GGA-PBEsol run on Ta2NbCo9 (space group R-3m) finished: bulk modulus = 272 GPa
PET-OMat-S (machine-learned potential) run on Mg3Y2CuAu (space group Amm2) finished: bulk modulus = 49 GPa
GGA-PBEsol run on GdNi4Si (space group Cmmm) finished: bulk modulus = 169 GPa
MACE-MPA-0 (machine-learned potential) run on Nb2Ni (space group P4/nmm) finished: bulk modulus = 187 GPa
MACE-MPA-0 (machine-learned potential) run on InGeTe3 (space group P21/m) (remark: doubtful: it relaxed to a cell whose proportions differ from the given one's by over 8%) finished: bulk modulus = 19 GPa
GGA-PBEsol run on CsKTl2Se4 (space group I422, #97) finished: bulk modulus = 20 GPa
MACE-MPA-0+D3(BJ) (machine-learned potential) run on Ca2AlGaAs2O2 (space group Cm) finished: bulk modulus = 73 GPa
MACE-MPA-0 (machine-learned potential) run on Mg6AuZn (space group I4/mmm, #139) finished: bulk modulus = 43 GPa
GGA-PBEsol run on La2Y2Zn3Ga (space group R3m, #160) finished: bulk modulus = 59 GPa
PET-OMAD-S (machine-learned potential) run on Hg2Al3GaSe4Te4 (space group C2, #5) finished: bulk modulus = 32 GPa
PET-OMat-S (machine-learned potential) run on Ni2InTe (space group Pbcm, #57) finished: bulk modulus = 96 GPa
GGA-PBEsol run on K2Mg2CuAgSe4 (space group P-1, #2) finished: bulk modulus = 19 GPa
MACE-MPA-0 (machine-learned potential) run on MnIrSi2 (space group C2/m) finished: bulk modulus = 237 GPa
GGA-PBEsol run on Mg3CrN4 (space group Pmn21, #31) finished: bulk modulus = 130 GPa
PET-OMat-S (machine-learned potential) run on Mo8CP3 (space group P422, #89) finished: bulk modulus = 237 GPa
PET-OMAD-S+D3(BJ) (machine-learned potential) run on TiSn4Se10 (space group P-3m1, #164) finished: bulk modulus = 47 GPa